formula & space group & case & functional & remark & result \\
\hline
elemental silicon & - & K on a lattice site, neutral, 1 unpaired electron, K relaxed off the site, 1e20 defects/cm³ & HSE06 (partly with r2SCAN force constants) + T-matrix and Boltzmann transport & the same calculation in r2SCAN missed its lab check; leaves out scattering by the defect's spin or reorientation; from a small supercell, whose images affect the defect strongly; rough, as an atom is too loosely held to be harmonic & average inverse relaxation time for phonon-defect scattering at 1 THz 1.0 ns⁻¹; average inverse relaxation time for phonon-defect scattering at 1.5 THz 8.4 ns⁻¹; average inverse relaxation time for phonon-defect scattering at 2 THz 80 ns⁻¹; average inverse relaxation time for phonon-defect scattering at 3 THz 98 ns⁻¹; average inverse relaxation time for phonon-defect scattering at 4 THz 190 ns⁻¹; average inverse relaxation time for phonon-defect scattering at 6 THz 180 ns⁻¹ \\
rhombohedral IGZO & R3m & substitutional Nb impurity at the In site, ordered model, charge +2, no free-carrier scattering, 1e20 defects/cm³ & HSE06 (partly with r2SCAN force constants) + T-matrix and Boltzmann transport & the same calculation in r2SCAN missed its lab check on dopants that give free carriers; the defect's scattering is probably a little low; the change in the bonds probably reaches beyond the atoms calculated; the real, disordered material conducts heat much less well & average inverse relaxation time for phonon-defect scattering at 1 THz 0.39 ns⁻¹; average inverse relaxation time for phonon-defect scattering at 1.5 THz 2.9 ns⁻¹ \\